Simulation summary

Calculations on Mg2AsBr in R3m (pressure: 6 GPa) with vdW-DF-cx yield a lowest optical phonon at the zone centre (negative if imaginary) of 54.37 cm⁻¹. With DFT-PBEsol, we obtain for BaPbTi2O6 in P4/mmm (remark: doubtful) a lowest optical phonon at the zone centre (negative if imaginary) of -147.3 cm⁻¹. Calculations on a 2D slab of ordered WSe0.5Te1.5 (in-plane uniaxial ε = +3%, ⊥ shortest lattice translation) with rev-vdW-DF2 yield a lowest optical phonon at the zone centre (negative if imaginary) of 69.31 cm⁻¹. Calculations on a sheet of SnPtSe4 (+2% biaxial strain in its plane) with DFT-r2SCAN yield a lowest optical phonon at the zone centre (negative if imaginary) of 82.57 cm⁻¹.